Computed values

Calculations on a Cl atom (in ClMoO2; bonded to Mo) of the adsorbed product of the step S-H* + MoO2Cl2 → S-MoO2Cl* + HCl on Ge(100)-(2×1), with one SH and one H on each dimer, and every SH on the same side of the row (coverage 0.78 per nm²) with HSE06 ΔSCF on r2SCAN+rVV10 geometries (remark: its lab check passed, but had no case like this; the product may have lower forms; less sure, as electrons probably drifted into a level that the hole pulls down) yield a Cl 2p3/2 binding energy (referenced to the vacuum level of the adsorbate-free surface, calibrated to one measured line) of 204.26 eV.
Calculations on a Cl atom (bonded to Mo; one of 2 alike) of intact adsorbed MoO2Cl2 on partially F-terminated AlN(0001) (three F to every four top Al atoms) (surface concentration Γ = 1.00 nm⁻²) with r2SCAN ΔSCF on r2SCAN+rVV10 geometries (remark: its lab check passed, but had no case like this; the slab has an unscreened polarization field; the slab's own field lowers the top's lines by roughly 0.55 eV against the substrate's; a bond of the surface opens; less sure, as electrons probably drifted into a level that the hole pulls down) yield a Cl 2p3/2 binding energy (referenced to the vacuum level of the adsorbate-free surface, calibrated to one measured line) of 205.87 eV.
Calculations on a Cl atom (in Cl3HMoO; bonded to Mo) of the adsorbed product of the step O-MoCl4* + H2O → O-MoCl3(OH)* + HCl (earlier: MoCl5 binds at O-H and loses Cl as HCl) on hydroxyl-covered monoclinic HfO2(-111) with OH densities of 2.3 nm⁻² (terminal) and 2.3 nm⁻² (bridging) (surface concentration Γ = 0.76 nm⁻²) with HSE06 ΔSCF on r2SCAN+rVV10 geometries (remark: its lab check passed, but had no case like this; the product may have lower forms) yield a Cl 2p3/2 binding energy (referenced to the vacuum level of the adsorbate-free surface, calibrated to one measured line) of 203.74 eV.
With r2SCAN ΔSCF on r2SCAN+rVV10 geometries, we obtain for a Cl atom (bonded to Ga of the surface) of reacted SiCl4 (split into Cl3Si (on Ga and N) and Cl (on Ga)) on GaN(10-10) (clean surface) (surface concentration Γ = 1.01 nm⁻²) (remark: its lab check passed, but had no case like this; other products may be lower) a Cl 2p3/2 binding energy (referenced to the vacuum level of the adsorbate-free surface, calibrated to one measured line) of 203.33 eV.
Calculations on an added Cl atom (bonded to 1 Hf at 2.47 Å and 1 Zr at 2.52 Å with an angle of 103°; 0.1 Å into the amorphous SiO2 from the interface) at an O vacancy with added Cl (charge -1; 0.1 Å into the amorphous SiO2 from the interface) in a stack of (100)-oriented orthorhombic Hf0.5Zr0.5O2 on amorphous SiO2 with PBEsol ΔSCF on HSE06 geometries (remark: atoms' shifts narrowly missed their lab check; one small model of the interface; the alloy is an ordered stand-in; includes a wider rearrangement of the stack; atoms move off their sites) yield a core-level Cl 2p3/2 binding energy (from the valence band maximum of orthorhombic Hf0.5Zr0.5O2, calibrated to one measured line) of 196.33 eV.
With PBEsol ΔSCF on r2SCAN+rVV10 geometries, we obtain for a Cl atom (in Cl5Si2; bonded to Si; one of 5 alike) of reacted Si2Cl6 (split into Cl5Si2 (on As) and Cl (on Ga)) on GaAs(110) (clean surface) (surface concentration Γ = 0.74 nm⁻²) (remark: its lab check passed, but had no case like this; other products may be lower) a Cl 2p3/2 binding energy (referenced to the vacuum level of the adsorbate-free surface, calibrated to one measured line) of 205.09 eV.
With r2SCAN ΔSCF on r2SCAN+rVV10 geometries, we obtain for a Cl atom (bonded to Si; Cl-Si 2.09 Å; one of 2 alike) of intact adsorbed Si2Cl6 on clean (0001) surface of β-Si3N4 (surface concentration Γ = 0.67 nm⁻²) (remark: its lab check passed, but had no case like this; the surface is metastable, as it has a lower form; partly dissociated, with a bond stretched by over 18%; at best metastable, as a reacted form is lower) a Cl 2p3/2 binding energy (referenced to the vacuum level of the adsorbate-free surface, calibrated to one measured line) of 204.75 eV.
With RPBE ΔSCF on r2SCAN+rVV10 geometries, we obtain for a Cl atom (bonded to Ti of the surface) of the adsorbed product of the step WCl5 → WCl4* + Cl* on TiN(100) (clean surface) (surface concentration Γ = 0.86 nm⁻²) (remark: its lab check passed, but had no case like this; may be in another magnetic state; the product may have lower forms) a Cl 2p3/2 core-level binding energy relative to EF (calibrated against one experimental peak) of 197.86 eV.
Calculations on a Cl atom (in Cl5Si2; bonded to Si; one of 5 alike) of the adsorbed product of the step Si-H* + Si2Cl6 → Si-Si(SiCl3)Cl2* + HCl (SiCl3 = trichlorosilyl) on Si0.5Ge0.5(100)-(2×1) with the dangling bond of every dimer atom saturated by one H (surface concentration Γ = 0.82 nm⁻²) with PBEsol ΔSCF on r2SCAN+rVV10 geometries (remark: its lab check passed, but had no case like this; one random arrangement of the alloy; the product may have lower forms) yield a Cl 2p3/2 binding energy (referenced to the vacuum level of the adsorbate-free surface, calibrated to one measured line) of 204.81 eV.
With r2SCAN ΔSCF on r2SCAN+rVV10 geometries, we obtain for a Cl atom (in Cl2Si; bonded to Si) of reacted SiHCl3 (split into Cl2Si (on Rh), H (on Rh) and Cl (on Rh)) on Rh(111) (clean surface) (surface concentration Γ = 1.01 nm⁻²) (remark: its lab check passed, but had no case like this; other products may be lower) a Cl 2p3/2 core-level binding energy relative to EF (calibrated against one experimental peak) of 198.92 eV.
Calculations on a Cl atom (in BClHO; bonded to B; accepting an H bond from O) of the adsorbed product of the step O-BCl2* + H2O → O-BCl(OH)* + HCl (earlier: BCl3 binds at O-H and loses Cl as HCl) on amorphous InGaZnO4 with 6.9 OH per nm² (coverage 0.86 per nm²) with r2SCAN ΔSCF on r2SCAN+rVV10 geometries (remark: its lab check passed, but had no case like this; one small patch, and a learned potential made the glass; the surface is metastable, as it has a lower form; the product may have lower forms) yield a Cl 2p3/2 binding energy (referenced to the vacuum level of the adsorbate-free surface, calibrated to one measured line) of 204.30 eV.
Calculations on a Cl atom (bonded to 3 Ti of the surface) of reacted SiMe3Cl (split into C3H7Si (on Ti), 2 × H (on Ti) and Cl (on Ti)) on Ti(0001) (clean surface) (surface concentration Γ = 0.84 nm⁻²) with PBEsol ΔSCF on r2SCAN+rVV10 geometries (remark: its lab check passed, but had no case like this; other products may be lower) yield a Cl 2p3/2 core-level binding energy relative to EF (calibrated against one experimental peak) of 199.59 eV.